Simulation summary

cubic Cs2Po (space group Fm-3m, no. 225) by r²SCAN+rVV10 -> averaged Cs self-IFC 20 N/m, averaged Po self-IFC 33 N/m
NaMgBO3 (space group C2/c) by r2SCAN -> averaged Na self-IFC 50 N/m, averaged Mg self-IFC 177 N/m, averaged B self-IFC 638 N/m, averaged O self-IFC 320 N/m
orthorhombic Ba3Se2S (space group Immm, no. 71) by r²SCAN+rVV10 -> averaged Ba self-IFC 70 N/m, averaged Se self-IFC 62 N/m, averaged S self-IFC 55 N/m
monoclinic AgNiF6 (space group P2_1/c, no. 14) by r²SCAN+U -> averaged Ag self-IFC 344 N/m, averaged Ni self-IFC 428 N/m, averaged F self-IFC 116 N/m
tetragonal MnGaTaO6 (space group P4_2nm, no. 102) by r²SCAN+U -> averaged Mn self-IFC 438 N/m, averaged Ga self-IFC 243 N/m, averaged Ta self-IFC 432 N/m, averaged O self-IFC 243 N/m
Ba2Ta6O15(SeO3)2 (space group C2/m) by r2SCAN -> averaged Ba self-IFC 82 N/m, averaged Ta self-IFC 540 N/m, averaged Se self-IFC 534 N/m, averaged O self-IFC 234 N/m
Ag3PO4 (space group Pmn21) by r2SCAN -> averaged Ag self-IFC 58 N/m, averaged P self-IFC 896 N/m, averaged O self-IFC 294 N/m
La2ZnRuO6 (space group R-3) by r2SCAN -> averaged La self-IFC 156 N/m, averaged Zn self-IFC 149 N/m, averaged Ru self-IFC 511 N/m, averaged O self-IFC 152 N/m
tetragonal Zn4MnTe4Se (space group I-4, no. 82) by r²SCAN+rVV10 -> averaged Zn self-IFC 87 N/m, averaged Mn self-IFC 100 N/m, averaged Te self-IFC 122 N/m, averaged Se self-IFC 130 N/m
trigonal Ba3ZnSb2O9 (space group P-3m1, no. 164) by r2SCAN -> averaged Ba self-IFC 121 N/m, averaged Zn self-IFC 104 N/m, averaged Sb self-IFC 532 N/m, averaged O self-IFC 164 N/m
tetragonal La2Ag2O2SeS (space group P4mm, no. 99) by r2SCAN -> averaged Ag self-IFC 46 N/m, averaged La self-IFC 173 N/m, averaged O self-IFC 135 N/m, averaged Se self-IFC 80 N/m, averaged S self-IFC 73 N/m
monoclinic LiBa2B5O10 (space group P2_1/m, no. 11) by r2SCAN -> averaged Li self-IFC 97 N/m, averaged Ba self-IFC 95 N/m, averaged B self-IFC 595 N/m, averaged O self-IFC 383 N/m
jarosite-type KFe3(SeO4)2(OH)6 by r²SCAN+U -> averaged K self-IFC 42 N/m, averaged Fe self-IFC 265 N/m, averaged H self-IFC 264 N/m, averaged Se self-IFC 929 N/m, averaged O self-IFC 316 N/m
orthorhombic YAuSe2 (space group Pmn2_1, no. 31) by r²SCAN+rVV10 -> averaged Y self-IFC 92 N/m, averaged Au self-IFC 92 N/m, averaged Se self-IFC 118 N/m
α-quartz-type AlPO4 by r2SCAN -> averaged Al self-IFC 469 N/m, averaged P self-IFC 1091 N/m, averaged O self-IFC 412 N/m
cubic K3BiO3 (space group I-43m, no. 217) by r2SCAN -> averaged K self-IFC 46 N/m, averaged Bi self-IFC 318 N/m, averaged O self-IFC 123 N/m
orthorhombic BaCaSi (space group Pnma, no. 62) by r2SCAN -> averaged Ba self-IFC 45 N/m, averaged Ca self-IFC 62 N/m, averaged Si self-IFC 60 N/m
orthorhombic PbAl2O4 (space group Ama2, no. 40) by r2SCAN -> averaged Pb self-IFC 120 N/m, averaged Al self-IFC 453 N/m, averaged O self-IFC 266 N/m
rhombohedral Sc3Ti5N8 (space group R-3m, no. 166) by r2SCAN -> averaged Sc self-IFC 264 N/m, averaged Ti self-IFC 198 N/m, averaged N self-IFC 226 N/m
cubic Ti3Sb (space group Pm-3n, no. 223) by r2SCAN -> averaged Ti self-IFC 118 N/m, averaged Sb self-IFC 142 N/m
trigonal Ni2Ga3 (space group P-3m1, no. 164) by r2SCAN -> averaged Ni self-IFC 139 N/m, averaged Ga self-IFC 129 N/m
hexagonal ordered GaTe0.25Se0.75 (space group P6_3mc, no. 186) by r²SCAN+rVV10 -> averaged Ga self-IFC 146 N/m, averaged Te self-IFC 138 N/m, averaged Se self-IFC 120 N/m
triclinic Tl2SiSe3 (space group P-1, no. 2) by r²SCAN+rVV10 -> averaged Tl self-IFC 25 N/m, averaged Si self-IFC 242 N/m, averaged Se self-IFC 110 N/m
BeCdSi2As4 (space group I-4) by r2SCAN -> averaged Be self-IFC 98 N/m, averaged Cd self-IFC 118 N/m, averaged Si self-IFC 207 N/m, averaged As self-IFC 179 N/m
orthorhombic C8H18BrLiN2O4 (space group Fdd2, no. 43) by r²SCAN+rVV10 -> averaged Li self-IFC 80 N/m, averaged C self-IFC 857 N/m, averaged O self-IFC 425 N/m, averaged N self-IFC 854 N/m, averaged H self-IFC 230 N/m, averaged Br self-IFC 26 N/m
K3Cu3As2 (space group R-3m) by r2SCAN -> averaged K self-IFC 31 N/m, averaged Cu self-IFC 78 N/m, averaged As self-IFC 129 N/m
tetragonal LaAuO (space group P4/nmm, no. 129) by r2SCAN -> averaged La self-IFC 182 N/m, averaged Au self-IFC 29 N/m, averaged O self-IFC 136 N/m
triclinic InPSe3S (space group P1, no. 1) by r²SCAN+rVV10 -> averaged In self-IFC 137 N/m, averaged P self-IFC 306 N/m, averaged Se self-IFC 129 N/m, averaged S self-IFC 147 N/m
BaCrTeO6 (space group C2) by r2SCAN -> averaged Ba self-IFC 83 N/m, averaged Cr self-IFC 432 N/m, averaged Te self-IFC 707 N/m, averaged O self-IFC 227 N/m
Ca3P3N7 (space group P2/c) by r2SCAN -> averaged Ca self-IFC 95 N/m, averaged P self-IFC 784 N/m, averaged N self-IFC 385 N/m
BiInO3 (space group R3c) by r2SCAN -> averaged Bi self-IFC 183 N/m, averaged In self-IFC 257 N/m, averaged O self-IFC 149 N/m
farringtonite-type MgCo2(PO4)2 by r²SCAN+U -> averaged Mg self-IFC 144 N/m, averaged Co self-IFC 209 N/m, averaged P self-IFC 1016 N/m, averaged O self-IFC 350 N/m